compound & space group & system & theory & remark & CBM effective mass [mₑ] \\
\hline
barium calcium cadmium antimonide (BaCaCdSb$_{2}$) & Cmc2$_{1}$ & - & r2SCAN & - & 0.29 \\
calcium palladium oxide (CaPdO$_{3}$) & P6$_{3}$/mmc & at 8 gigapascals & r2SCAN-L & - & 0.87 \\
C8H26Al2N4 & P-1 & +1% biaxial strain in the (001) plane & rVV10 & - & 1.19 \\
AlIn$_{4}$P$_{4}$Sb & Imm2 & - & GAM & doubtful: the gap is so narrow that the bands may be inverted & 0.06 \\
magnesium cadmium zinc telluride (Mg$_{2}$CdZnTe$_{4}$) & Pm & - & GLLB-SC & - & 0.14 \\
indium gallium aluminum phosphide (InGa$_{4}$AlP$_{6}$) & Pmm2 & +3% [001] uniaxial strain & PBEsol & - & 0.36 \\
LuHfNO2 & Imma & - & r2SCAN & - & 0.43 \\
Au$_{2}$HgS$_{3}$SeSi & Cm & - & mBJ & doubtful & 0.54 \\
Li3NbS2Se2 & Cmm2 & +1.6% biaxial strain in the (100) plane, other dimensions held & r2SCAN & - & 1.83 \\
magnesium tin sulfide (MgSnS$_{3}$) & R$\bar{3}$ & - & r2SCAN+rVV10 & - & 0.66 \\
Ag$_{2}$FeGeSe$_{4}$ & Pmn2$_{1}$ & - & HISS & not the ground state & 0.15 \\
Al$_{4}$Ga$_{2}$P$_{3}$Sb$_{3}$ & Pmm2 & - & TASK & doubtful & 0.25 \\